First-principles data

Q: What does PBEsol give for HfTi$_{2}$VN$_{4}$ (Cm)?
A: The average distance from the Ti site to its 6 nearest neighbors is 2.117 Å.

Task: estimate the rev-vdW-DF2 result for Ge$_{2}$TiSe$_{2}$Te$_{2}$ (C2/m) (remark: doubtful: the cell's symmetry or starting geometry may have kept it from a lower structure).
Answer: average distance from the Ti site to its 6 nearest neighbors 2.698 Å

Q: What does r2SCAN+D3(BJ) give for TiZr2Se3Te2S (Cm)?
A: The average distance from the Ti site to its 6 nearest neighbors is 2.655 Å.

Task: estimate the r2SCAN+D3(BJ) result for Ti$_{3}$SSe$_{5}$ (Cm).
Answer: average distance from the Ti site to its 6 nearest neighbors 2.525 Å

Q: What does PBEsol give for TiRuNiSi$_{3}$ (Pm)?
A: The average distance from the Ti site to its 6 nearest neighbors is 2.595 Å.

Q: What does r2SCAN+D3(BJ) give for Sn3TiS4Se4 (P2/m)?
A: The average distance from the Ti site to its 6 nearest neighbors is 2.547 Å.

Q: What does r2SCAN+rVV10 give for TiPt$_{2}$Se$_{6}$ (C2/m)?
A: The average distance from the Ti site to its 6 nearest neighbors is 2.571 Å.